First-principles data

Task: estimate the rev-vdW-DF2 result for the elementary step CH2C(CH)CH2O* + * → CH2C(C)CH2O* + H* on Ru(10-15) (remark: this method missed its lab check).
Answer: activation energy (Ea) relative to the adsorbed reactant state 0.10 eV

Q: What does r²SCAN+rVV10//rev-vdW-DF2 give for the reaction AlI3* → AlI2* + I* on Mo(111) (remark: the same calculation in rev-vdW-DF2 missed its lab check; it probably has a faster way to split)?
A: The activation energy (Ea) relative to the adsorbed reactant state is 0.07 eV and the ETS − E(gas-phase reactant) is -5.02 eV.

Q: What does optB88-vdW//rev-vdW-DF2 give for the dissociation of adsorbed BN into adsorbed B and N on Rh(211) (remark: the same calculation in rev-vdW-DF2 missed its lab check)?
A: The activation energy (Ea) relative to the adsorbed reactant state is 1.28 eV.